Calculated properties

With rev-vdW-DF2, we obtain for SnPt₂S₂Se₄ (P3m1, No. 156) (uniaxially strained by +2.4% along [1-100], zero transverse strain) a D(E) averaged from about 0.2 eV below to about 0.2 eV above EF of 0.149 states/eV per atom, an energy difference ΔE with respect to the unstrained lattice of 5.328 meV atom⁻¹ and a uniaxial stress (tension positive) of 3.331 GPa.